L10 NiFe, (110) face, film thickness 7.0 Å | DFT-PBEsol | magnetization M: 1.66 μB/atom
β-Co, (001) face, film thickness 12.1 Å | rev-vdW-DF2 | magnetization M: 1.64 μB/atom
orthorhombic Mn2ZnS3 [Immm], (001) face, film thickness 21.4 Å | HSE03 (remark: not the ground state) | magnetization M: 1.67 μB/atom
TiCrN2 [P4/mmm], (110) surface, 6.3 Å film | DFT-PBE | magnetization M: 0.73 μB/atom
tetragonal Co3Cu [I4/mmm], (100) face, film thickness 5.2 Å | revPBE | magnetization M: 1.33 μB/atom
rhombohedral Fe3Ni2 [R-3m], (0001) face, film thickness 12.1 Å | DFT-PBEsol | magnetization M: 1.90 μB/atom
Ni, (110) film, approx. thickness 9 Å, Co instead of the outermost Ni | DFT-PBE | magnetization M: 1.00 μB/atom
CuCrS2 [R3m], (11-20) surface, 5.2 Å film | DFT-r2SCAN | magnetization M: 0.75 μB/atom